## the reaction Pt(MeCp)(CH3)2* → Pt(CH3)2* + (MeCp)* on PtSi(011)
non-spin-polarized r2SCAN+rVV10//rev-vdW-DF2 results
remark: the same calculation in rev-vdW-DF2 missed its lab check; these minima needn't be the lowest
forward barrier height from the neighbouring reactant-side minimum to the transition state: 0.351 eV
reverse barrier from the local minimum just after the transition state: 0.283 eV